First-principles data

r2SCAN+rVV10 predicts that Rb2LiIrH6 (Fm-3m) has a volume of 13.3 Å³ per atom.

r²SCAN predicts that Cd4B6O12S (I-43m, cubic) has a total magnetic moment per atom of 0.00 μ_B/atom.

r²SCAN gives ScBC (P-6m2, hexagonal) a volume of 8.9 Å³ per atom.

r²SCAN predicts that Pb2(BO3)I (P321) has a theoretical density of 6.24 g/cc, a formation energy with respect to competing phases of -33 meV/atom and a crystal binding energy relative to isolated atoms of 4.80 eV per atom.